First-principles data

crystal; system; method; remark; work function with the adsorbate [eV]
adsorbate-free Ru(0001); adsorbed product of the step Co(C5H5)(CO)* → Co(C5H5)* + CO* (earlier: CoCp(CO)2 dissociates at its bond to CO), surface concentration Γ = 0.99 nm⁻²; r2SCAN on r2SCAN+rVV10 geometries; "not fully relaxed in its magnetic state; may be in another magnetic state; the product may have lower forms"; 4.78